DFT results

Q: What does GFN1-xTB (tight binding) give for Ga₆P₃As₂Sb (space group No. 8) ((010) in-plane biaxial strain of +1%)?
A: The strain energy per atom is 1.866 meV atom⁻¹ and the ⟨σ∥⟩ (tension positive) is 1.237 GPa.

Q: What does CHGNet 0.3.0+D3(BJ) (machine-learned potential) give for HfZrO₄ (space group No. 4) (biaxially strained by -3.6% in the (001) plane, cell otherwise fixed)?
A: The strain energy per atom is 45.29 meV atom⁻¹ and the ⟨σ∥⟩ (tension positive) is -18.19 GPa.

Q: What does GFN1-xTB (tight binding) give for HfTi3O8 (space group P2/m) (-1.2% biaxial strain in the (001) plane)?
A: The strain energy per atom is 2.064 meV atom⁻¹ and the ⟨σ∥⟩ (tension positive) is -2.795 GPa.

Task: estimate the PET-MAD-S 1.6 (machine-learned potential) result for Y3Sc2InN6 (space group P3m1) (+0.5% biaxial strain in the (0001) plane).
Answer: strain energy per atom 0.777 meV atom⁻¹ and ⟨σ∥⟩ (tension positive) 1.870 GPa

Task: estimate the PET-OMat-S (machine-learned potential) result for GeSiCSn (space group No. 160) ((0001) in-plane biaxial strain of -1%).
Answer: strain energy per atom 2.496 meV atom⁻¹ and ⟨σ∥⟩ (tension positive) -2.132 GPa

Task: estimate the GFN1-xTB (tight binding) result for wurtzite GaN (space group No. 186) (+2% [0001] uniaxial strain).
Answer: strain energy per atom 2.836 meV atom⁻¹ and axial stress under uniaxial loading (tensile positive) 3.498 GPa

Q: What does PET-OMAD-S (machine-learned potential) give for SnSiO₄ (space group No. 65) ((001) in-plane biaxial strain of +1.6%)?
A: The strain energy per atom is 6.252 meV atom⁻¹ and the ⟨σ∥⟩ (tension positive) is 6.093 GPa.

Task: estimate the DFT (PBEsol) result for NiAs-type AuSn ((10-10) in-plane biaxial strain of +3%) (remark: doubtful).
Answer: strain energy per atom 9.228 meV atom⁻¹

Task: estimate the rigid-ion Morse (force field) result for Ba₄Zr₃SnO₁₂ (space group No. 123) ((001) in-plane biaxial strain of +1%).
Answer: strain energy per atom 3.436 meV atom⁻¹ and ⟨σ∥⟩ (tension positive) 3.676 GPa

Task: estimate the DFT (PBEsol) result for Cd₄Se₃Te (space group No. 156) (+3% [0001] uniaxial strain).
Answer: strain energy per atom 4.455 meV atom⁻¹ and axial stress under uniaxial loading (tensile positive) 1.664 GPa

Task: estimate the DFT (PBEsol) result for an ultrathin sheet of HfSn₃S₈ (biaxial strain ε∥ = +2%).
Answer: strain energy per atom 7.716 meV atom⁻¹ and mean in-plane 2D stress (positive = tensile) 1.601 N/m

Q: What does EAM (force field) give for Zr₅CuPb₃ (space group No. 193) ((0001) in-plane biaxial strain of +1%) (remark: doubtful: it relaxed to a cell whose proportions differ from the given one's by over 8%)?
A: The strain energy per atom is 1.128 meV atom⁻¹ and the ⟨σ∥⟩ (tension positive) is 0.670 GPa.

Q: What does r²SCAN+rVV10 give for LaYNb₂O₈ (space group No. 5) (-0.5% [010] uniaxial strain)?
A: The strain energy per atom is 0.175 meV atom⁻¹ and the axial stress under uniaxial loading (tensile positive) is -0.862 GPa.

Q: What does SevenNet-0 (machine-learned potential) give for Na₃BS₃ (space group No. 15) (+3% [001]/[010] shear strain)?
A: The strain energy per atom is 0.435 meV atom⁻¹ and the shearing stress is 0.222 GPa.

Q: What does MACE-MPA-0 (machine-learned potential) give for InAlO3 (space group Cm) (-1% biaxial strain in the (010) plane)?
A: The strain energy per atom is 2.018 meV atom⁻¹ and the ⟨σ∥⟩ (tension positive) is -2.757 GPa.

Q: What does MACE-MPA-0 (machine-learned potential) give for hollandite-type KIr₄O₈ (space group No. 87) (+1% [001] uniaxial strain)?
A: The strain energy per atom is 0.779 meV atom⁻¹ and the axial stress under uniaxial loading (tensile positive) is 2.028 GPa.

Q: What does MACE-MPA-0 (machine-learned potential) give for Fe2CoPd (space group Pmmm) (-1.5% biaxial strain in the (010) plane)?
A: The strain energy per atom is 2.163 meV atom⁻¹ and the ⟨σ∥⟩ (tension positive) is -1.674 GPa.

Task: estimate the MACE-MPA-0 (machine-learned potential) result for MnZnSe₂ (space group No. 156) ((11-20) in-plane biaxial strain of -2.4%).
Answer: strain energy per atom 6.025 meV atom⁻¹ and ⟨σ∥⟩ (tension positive) -1.566 GPa

Task: estimate the PET-OMAD-S (machine-learned potential) result for LuTa₃O₉ (space group No. 11) ((100) in-plane biaxial strain of -2.25%).
Answer: strain energy per atom 10.19 meV atom⁻¹ and ⟨σ∥⟩ (tension positive) -6.094 GPa

Q: What does DFT (PBEsol) give for CdHgS₂ (space group No. 156) (-1% [11-20] uniaxial strain)?
A: The strain energy per atom is 0.422 meV atom⁻¹ and the axial stress under uniaxial loading (tensile positive) is -0.481 GPa.

Q: What does non-SCC DFTB (tight binding) give for wurtzite BN (biaxially strained by +2.4% in the (0001) plane, cell otherwise fixed)?
A: The strain energy per atom is 15.71 meV atom⁻¹ and the ⟨σ∥⟩ (tension positive) is 15.38 GPa.

Task: estimate the vdW-DF-cx result for BiSbS₃ (space group No. 160) (+1.5% [1-100] uniaxial strain).
Answer: strain energy per atom 1.222 meV atom⁻¹ and axial stress under uniaxial loading (tensile positive) 1.049 GPa

Task: estimate the DFT (PBEsol) result for In₂CS (space group No. 156) ((0001) in-plane biaxial strain of -1%).
Answer: strain energy per atom 2.528 meV atom⁻¹ and ⟨σ∥⟩ (tension positive) -1.895 GPa

Task: estimate the DFT (PBEsol) result for HfNb₂TiO₈ (space group No. 35) (+3% [001] uniaxial strain).
Answer: strain energy per atom 11.99 meV atom⁻¹ and axial stress under uniaxial loading (tensile positive) 9.655 GPa